1. Sb2ZrO5 (Cmc2_1): DFT-PBEsol (remark: without LO-TO splitting) maximum zone-center phonon frequency (no LO-TO splitting) 798 cm⁻¹
2. GePTe3 (R-3), +1.5% biaxial strain in the (0001) plane: r²SCAN+D3(BJ) (remark: doubtful: it relaxed to a cell whose proportions differ from the given one's by over 8%) wavenumber of the lowest-lying optical phonon at the Brillouin zone centre (negative if imaginary) 34.55 cm⁻¹
3. AgLaF4 (P4/mmm): hybrid DFT (HSE06) V/N 16.3 A^3/atom
4. Ge2Se3 (R-3): r²SCAN+rVV10 DOS near EF (about ±0.2 eV) 0.391 states/eV per atom
5. L12 Pd3Cr: PET-OMat-S (machine-learned potential) (remark: not the ground state; without LO-TO splitting) maximum zone-center phonon frequency (no LO-TO splitting) 215 cm⁻¹
6. RhRu (P-6m2): PBEsol+DMFT largest persistent d-electron local moment in the paramagnet 0.150 μB, instantaneous d-shell moment (maximum over sites) 1.617 μB, effective mass enhancement 1.213
7. GaIn2Sc3N6 (P3m1), +1.12% shear strain between [1-100] and [0001]: LC-ωPBE computed band gap 7.30 eV
8. AlTi2Mo (Fm-3m): DFT (r2SCAN) ΔHf -0.36 eV/atom